First-principles data

Within DFT-r2SCAN, Cd1 O2 Zn1 (Cm) is found to have an electrons per atom (filled shells, Cd 4d) of 9.9, a band centre from the valence band top (filled shells, Cd 4d) of -6.96 eV, an electrons per atom (filled shells, Zn 3d) of 9.9, a band centre from the valence band top (filled shells, Zn 3d) of -4.67 eV, an electrons per atom (filled shells, O 2p) of 5.3 and a band centre from the valence band top (filled shells, O 2p) of -2.53 eV.
Nb7 Ta3 (C2/m) was studied in DFT-r2SCAN, where its electrons per atom (filled shells, Ta 5d) equals 3.9, its band centre from the Fermi level (filled shells, Ta 5d) equals -1.66 eV, its electrons per atom (filled shells, Nb 4d) equals 4.3 and its band centre from the Fermi level (filled shells, Nb 4d) equals -1.66 eV.
K2Tl2Te2S (C2/m) was studied in r2SCAN+rVV10, where its electrons per atom (filled shells, K 3p) equals 6.0, its band centre from the Fermi level (filled shells, K 3p) equals -14.39 eV, its electrons per atom (filled shells, Tl 6s) equals 1.6, its band centre from the Fermi level (filled shells, Tl 6s) equals -5.65 eV, its electrons per atom (filled shells, Tl 6p) equals 1.4 and its electrons per atom (filled shells, Te 5s) equals 1.8.
Within DFT-r2SCAN, Rh1 Se2 Y3 (Immm) is found to have an electrons per atom (filled shells, Y 4d) of 2.0, a band centre from the Fermi level (filled shells, Y 4d) of -2.97 eV, an electrons per atom (filled shells, Rh 4d) of 8.5, a band centre from the Fermi level (filled shells, Rh 4d) of -2.52 eV, an electrons per atom (filled shells, Se 4p) of 4.7 and a band centre from the Fermi level (filled shells, Se 4p) of -4.42 eV.
C30H28N6NiO4S2 (P-1) was studied in r2SCAN+rVV10, where its electrons per atom (filled shells, N 2p) equals 3.4, its band centre from the valence band top (filled shells, N 2p) equals -5.74 eV, its electrons per atom (filled shells, H 1s) equals 0.6, its band centre from the valence band top (filled shells, H 1s) equals -6.83 eV, its electrons per atom (filled shells, Ni 3d) equals 8.6 and its band centre from the valence band top (filled shells, Ni 3d) equals -1.30 eV.
O12 Rb2 Te3 Y1 (R-3m) was studied in DFT-r2SCAN, where its electrons per atom (filled shells, Te 5p) equals 1.2, its band centre from the Fermi level (filled shells, Te 5p) equals -5.53 eV, its electrons per atom (filled shells, O 2p) equals 5.0 and its band centre from the Fermi level (filled shells, O 2p) equals -2.17 eV.
Within r2SCAN+rVV10, C6H11NO3 (P21) is found to have an electrons per atom (filled shells, C 2p) of 2.7, a band centre from the valence band top (filled shells, C 2p) of -4.88 eV, an electrons per atom (filled shells, H 1s) of 0.7, a band centre from the valence band top (filled shells, H 1s) of -5.29 eV, an electrons per atom (filled shells, O 2p) of 4.8 and a band centre from the valence band top (filled shells, O 2p) of -2.49 eV.
Ga2SiO4F2 (Pnma) was studied in DFT-r2SCAN, where its electrons per atom (filled shells, O 2p) equals 5.0, its band centre from the valence band top (filled shells, O 2p) equals -2.53 eV, its electrons per atom (filled shells, F 2p) equals 5.5 and its band centre from the valence band top (filled shells, F 2p) equals -3.25 eV.
Al1 Au4 Y2 Zn3 (P-4m2) was studied in DFT-r2SCAN, where its electrons per atom (filled shells, Al 3p) equals 2.8 and its band centre from the Fermi level (filled shells, Al 3p) equals -3.21 eV.
Within DFT-r2SCAN, Cu1 Hf5 Pb3 (P63/mcm) is found to have an electrons per atom (filled shells, Pb 6p) of 3.0 and a band centre from the Fermi level (filled shells, Pb 6p) of -2.96 eV.
Within DFT-r2SCAN, Co3 Ga16 La4 (P4/mmm) is found to have an electrons per atom (filled shells, La 5d) of 2.6, a band centre from the Fermi level (filled shells, La 5d) of -2.65 eV, an electrons per atom (filled shells, La 4f) of 0.2, a band centre from the Fermi level (filled shells, La 4f) of -1.54 eV, an electrons per atom (filled shells, Co 3d) of 8.0 and a band centre from the Fermi level (filled shells, Co 3d) of -1.49 eV.
Mn2 Se6 Tl3 V1 (C2/m) was studied in DFT-r2SCAN, where its electrons per atom (filled shells, Tl 6s) equals 1.8, its band centre from the Fermi level (filled shells, Tl 6s) equals -5.15 eV, its electrons per atom (filled shells, Tl 6p) equals 1.1, its electrons per atom (filled shells, Mn 3d) equals 5.3, its band centre from the Fermi level (filled shells, Mn 3d) equals -3.43 eV and its electrons per atom (filled shells, V 3d) equals 3.7.
Within DFT-r2SCAN, Mn1 Na2 Rh2 Se6 (C2/m) is found to have an electrons per atom (filled shells, Mn 3d) of 5.3, a band centre from the valence band top (filled shells, Mn 3d) of -3.33 eV, an electrons per atom (filled shells, Rh 4d) of 7.9, a band centre from the valence band top (filled shells, Rh 4d) of -2.23 eV, an electrons per atom (filled shells, Se 4p) of 4.6 and a band centre from the valence band top (filled shells, Se 4p) of -2.91 eV.
Within DFT-r2SCAN, Co1 Pd1 Y3 (P21/m) is found to have an electrons per atom (filled shells, Y 4d) of 2.0, a band centre from the Fermi level (filled shells, Y 4d) of -1.73 eV, an electrons per atom (filled shells, Co 3d) of 7.8, a band centre from the Fermi level (filled shells, Co 3d) of -2.24 eV, an electrons per atom (filled shells, Pd 4d) of 9.3 and a band centre from the Fermi level (filled shells, Pd 4d) of -3.54 eV.
Within DFT-r2SCAN, In2 La1 Sc1 (Fm-3m) is found to have an electrons per atom (filled shells, In 5s) of 1.2, a band centre from the Fermi level (filled shells, In 5s) of -5.58 eV, an electrons per atom (filled shells, In 5p) of 2.1 and a band centre from the Fermi level (filled shells, In 5p) of -1.96 eV.
Within DFT-r2SCAN, PuAl2Si2 (Imma) is found to have an electrons per atom (filled shells, Pu 6d) of 3.0, a band centre from the Fermi level (filled shells, Pu 6d) of -3.66 eV, an electrons per atom (filled shells, Pu 5f) of 5.6, a band centre from the Fermi level (filled shells, Pu 5f) of -0.70 eV, an electrons per atom (filled shells, Al 3p) of 1.8 and a band centre from the Fermi level (filled shells, Al 3p) of -3.85 eV.